First-principles data

At the optB88-vdW on rev-vdW-DF2 geometries level, an ordered monolayer of the amine C4H11N (R-NH2 → RNH2*, R = butyl) on bare tetragonal SrTiO3(001), SrO-ended (1-molecule cell, 3.3 molecules/nm²) (remark: this kind of calculation missed its lab check; such changes were mostly too negative) shows a Φ_coated − Φ_uncoated (step in E_vac at zero band bending) of 0.10 eV.
According to rev-vdW-DF2, an ordered monolayer of the phosphonic acid C6H7O3P (R-PO(OH)2 → RPO3H* + H*, R = phenyl, H* on a surface anion) on pristine (110) surface of rutile GeO₂ (1-molecule cell, 2.8 molecules/nm²) (remark: this kind of calculation missed its lab check; sensitive to the slab's thickness; such changes were mostly too negative) has a Φ_coated − Φ_uncoated (step in E_vac at zero band bending) of -2.57 eV.
According to optB88-vdW on rev-vdW-DF2 geometries, an ordered monolayer of the phosphonic acid C12H27O3P (R-PO(OH)2 → RPO3H* + ½ H2, R = dodecyl) on pristine Al(111) (2-molecule cell, 4.15 molecules/nm²) (remark: this kind of calculation missed its lab check; such changes were mostly too negative; noisy by about 0.05 eV; a thicker slab binds a little more weakly) has a work function difference (coated minus uncoated) of -1.64 eV.
At the rev-vdW-DF2 level, an ordered monolayer of the sulfonic acid C6H6O3S (R-SO3H → RSO3* + ½ H2, R = phenyl) on pristine Ni(111) (1-molecule cell, 3.21 molecules/nm²) (remark: this kind of calculation missed its lab check; such changes were mostly too negative) shows a work function difference (coated minus uncoated) of -0.68 eV.
At the rev-vdW-DF2 level, an ordered monolayer of the amine C8H19N (R-NH2 → RNH2*, R = octyl) on pristine Nb(110) (2-molecule cell, 5.21 molecules/nm²) (remark: this kind of calculation missed its lab check; such changes were mostly too negative) shows a work function difference (coated minus uncoated) of -2.80 eV.
According to BEEF-vdW on rev-vdW-DF2 geometries, an ordered monolayer of the amine C10H6F17N (R-NH2 → RNH2*, R = 1H,1H,2H,2H-perfluorodecyl) on pristine Ag(111) (1-molecule cell, 2.32 molecules/nm²) (remark: this kind of calculation missed its lab check; such changes were mostly too negative) has a work function difference (coated minus uncoated) of -0.84 eV.
At the rev-vdW-DF2 level, an ordered monolayer of the alcohol C10H5F17O (R-OH → RO* + ½ H2, R = 1H,1H,2H,2H-perfluorodecyl) on bare Rh(111) (3.22 molecules per nm², 2 per cell) (remark: this kind of calculation missed its lab check; such changes were mostly too negative) shows a work function difference (coated minus uncoated) of -0.10 eV.
According to rev-vdW-DF2, an ordered monolayer of the alcohol C8H18O (R-OH → RO* + H*, R = octyl, H* on a surface anion) on pristine (10-10) face of AlN (2-molecule cell, 4.32 molecules/nm²) (remark: this kind of calculation missed its lab check; such changes were mostly too negative) has a Φ_coated − Φ_uncoated (step in E_vac at zero band bending) of -0.19 eV.
At the optB88-vdW on rev-vdW-DF2 geometries level, an ordered monolayer of the carboxylic acid C12H25NO2 (R-COOH → RCOO* + ½ H2, R = 11-aminoundecyl) on pristine Mo(110) (1-molecule cell, 3.58 molecules/nm²) (remark: this kind of calculation missed its lab check; such changes were mostly too negative; noisy by about 0.05 eV; a carboxylate has bent over, and binds through its carbon too) shows a work function difference (coated minus uncoated) of -1.70 eV.
At the BEEF-vdW on rev-vdW-DF2 geometries level, an ordered monolayer of the alkyne C12H5F17 (Si-H* + R-C≡CH → Si-CH=CHR*, R = 1H,1H,2H,2H-perfluorodecyl) on Si(110):H (1 H per topmost Si) (1-molecule cell, 2.39 molecules/nm²) (remark: this kind of calculation missed its lab check; such changes were mostly too negative) shows a Φ_coated − Φ_uncoated (step in E_vac at zero band bending) of 0.55 eV.
According to optB88-vdW on rev-vdW-DF2 geometries, an ordered monolayer of the alcohol C12H26O (R-OH → RO* + ½ H2, R = dodecyl) on pristine Co(0001) (1-molecule cell, 4.76 molecules/nm²) (remark: this kind of calculation missed its lab check; such changes were mostly too negative; noisy by about 0.05 eV) has a work function difference (coated minus uncoated) of -2.08 eV.
According to optB88-vdW on rev-vdW-DF2 geometries, an ordered monolayer of the alcohol C12H26O (R-OH → RO* + H*, R = dodecyl, H* on a surface anion) on pristine (110) surface of rutile SnO₂ (2-molecule cell, 3.11 molecules/nm²) (remark: this kind of calculation missed its lab check; sensitive to the slab's thickness; such changes were mostly too negative) has a Φ_coated − Φ_uncoated (step in E_vac at zero band bending) of -1.19 eV.
At the optB88-vdW on rev-vdW-DF2 geometries level, an ordered monolayer of the carboxylic acid C13H23F3O2 (R-COOH → RCOO* + ½ H2, R = 12,12,12-trifluorododecyl) on bare W(110) (3.54 molecules per nm², 1 per cell) (remark: this kind of calculation missed its lab check; such changes were mostly too negative; noisy by about 0.05 eV; a carboxylate has bent over, and binds through its carbon too) shows a work function difference (coated minus uncoated) of -0.16 eV.
According to BEEF-vdW on rev-vdW-DF2 geometries, an ordered monolayer of the thiol C4H10S (R-SH → RS* + ½ H2, R = butyl) on bare Cu(110) (4.46 molecules per nm², 2 per cell) (remark: this kind of calculation missed its lab check; without the metal adatoms that real thiolates bind; such changes were mostly too negative; a thicker slab binds a little more weakly) has a work function difference (coated minus uncoated) of -0.30 eV.
At the optB88-vdW on rev-vdW-DF2 geometries level, an ordered monolayer of the sulfonic acid C4H10O3S (R-SO3H → RSO3* + H*, R = butyl, H* on a surface anion) on unmodified HfO₂(-111) in the monoclinic phase (1-molecule cell, 2.29 molecules/nm²) (remark: this kind of calculation missed its lab check; such changes were mostly too negative) shows a Φ_coated − Φ_uncoated (step in E_vac at zero band bending) of -1.64 eV.
According to BEEF-vdW on rev-vdW-DF2 geometries, an ordered monolayer of the alcohol C8H18O (R-OH → RO* + ½ H2, R = octyl) on pristine Au(111) (2-molecule cell, 3.92 molecules/nm²) (remark: this kind of calculation missed its lab check; such changes were mostly too negative; without the herringbone reconstruction) has a work function difference (coated minus uncoated) of -0.56 eV.
At the r2SCAN+rVV10 on rev-vdW-DF2 geometries level, an ordered monolayer of the thiol C11H24OS (R-SH → RS* + ½ H2, R = 11-hydroxyundecyl) on pristine (110) face of RuAl (2-molecule cell, 5.32 molecules/nm²) (remark: this kind of calculation missed its lab check; r2SCAN+rVV10's magnetism here may be an artefact; such changes were mostly too negative) shows a work function difference (coated minus uncoated) of -0.16 eV.
According to r2SCAN+rVV10 on rev-vdW-DF2 geometries, an ordered monolayer of the alcohol C4H10O (R-OH → RO* + H*, R = butyl, H* on a surface anion) on unpassivated (10-10) face of wurtzite ZnO (3-molecule cell, 4.47 molecules/nm²) (remark: this kind of calculation missed its lab check; such changes were mostly too negative; protons moved, so the layer isn't quite the equation's product) has a Φ_coated − Φ_uncoated (step in E_vac at zero band bending) of -1.18 eV.
At the optB88-vdW on rev-vdW-DF2 geometries level, an ordered monolayer of the thiol C18H38S (R-SH → RS* + H*, R = octadecyl, H* on a surface anion) on clean hexagonal La₂O₃(0001) slab (2-molecule cell, 3.74 molecules/nm²) (remark: this kind of calculation missed its lab check; such changes were mostly too negative; includes a rearrangement of the surface) shows a Φ_coated − Φ_uncoated (step in E_vac at zero band bending) of -0.44 eV.
According to BEEF-vdW on rev-vdW-DF2 geometries, an ordered monolayer of the phosphonic acid C8H19O3P (R-PO(OH)2 → RPO3H* + H*, R = octyl, H* on a surface anion) on alpha-phase Al₂O₃ with a clean exposed (1-102) plane (2-molecule cell, 2.74 molecules/nm²) (remark: this kind of calculation missed its lab check; such changes were mostly too negative; protons moved, so the layer isn't quite the equation's product) has a Φ_coated − Φ_uncoated (step in E_vac at zero band bending) of -0.17 eV.
At the BEEF-vdW on rev-vdW-DF2 geometries level, an ordered monolayer of the thiol C11H22S (R-SH → RS* + ½ H2, R = undec-10-enyl) on pristine (110) face of NiAl (2-molecule cell, 3.46 molecules/nm²) (remark: this kind of calculation missed its lab check; such changes were mostly too negative) shows a work function difference (coated minus uncoated) of -0.69 eV.
At the rev-vdW-DF2 level, an ordered monolayer of the alcohol C4H10O (R-OH → RO* + H*, R = butyl, H* on a surface anion) on pristine (110) surface of rutile TiO₂ (2-molecule cell, 3.49 molecules/nm²) (remark: this kind of calculation missed its lab check; sensitive to the slab's thickness; such changes were mostly too negative; protons moved, so the layer isn't quite the equation's product) shows a Φ_coated − Φ_uncoated (step in E_vac at zero band bending) of -1.63 eV.
At the optB88-vdW on rev-vdW-DF2 geometries level, an ordered monolayer of the thiol C8H18S (R-SH → RS* + ½ H2, R = octyl) on pristine (100) face of ZrN (2-molecule cell, 3.82 molecules/nm²) (remark: this kind of calculation missed its lab check; such changes were mostly too negative; noisy by about 0.05 eV) shows a work function difference (coated minus uncoated) of 0.99 eV.
At the rev-vdW-DF2 level, an ordered monolayer of the phosphonic acid C11H25O4P (R-PO(OH)2 → RPO3H* + H*, R = 11-hydroxyundecyl, H* on a surface anion) on pristine (10-10) face of GaN (1-molecule cell, 3.04 molecules/nm²) (remark: this kind of calculation missed its lab check; such changes were mostly too negative; protons moved, so the layer isn't quite the equation's product) shows a Φ_coated − Φ_uncoated (step in E_vac at zero band bending) of 0.58 eV.